tetragonal Ag8Al2PdZn (I4mm), widely separated impurity pair / PBEsol / density of states N(E) averaged over approximately E_F ± 0.4 eV: 0.312 states/eV per atom
Ta3NbP4 (Pmm2), neutral P vacancy (site 2 of 4), 32-atom cell / GAM / density of states N(E) averaged over approximately E_F ± 0.4 eV: 0.292 states/eV per atom
tetragonal MgTaTi (P4/nmm), point defect W_Ta, site fraction 1/8 / HSE12 / density of states N(E) averaged over approximately E_F ± 0.4 eV: 0.533 states/eV per atom
trigonal ordered Zr0.5Ti0.5N (P3m1), point defect C_N (site 2 of 6), dopant: C, 5.56% / PBEsol / density of states N(E) averaged over approximately E_F ± 0.4 eV: 0.352 states/eV per atom
Pd5AuCu2 (I4/mmm), Ag substituting for Cu, 1 in 8 / r²SCAN+rVV10 / density of states N(E) averaged over approximately E_F ± 0.4 eV: 0.807 states/eV per atom
monoclinic ordered Sn1.5Ge3.5C (Cm), point defect Si_Sn (site 1 of 3), site fraction 1/9 / PBEsol / density of states N(E) averaged over approximately E_F ± 0.4 eV: 0.178 states/eV per atom
TiMo3S2Se6 (P3m1), neutral S vacancy (site 2 of 2), 48-atom cell / LDA / density of states N(E) averaged over approximately E_F ± 0.4 eV: 0.224 states/eV per atom
BaRhIrSn2 (P4/nmm), neutral Ir-on-Rh antisite, 30-atom cell / MS-PBEl / density of states N(E) averaged over approximately E_F ± 0.4 eV: 0.650 states/eV per atom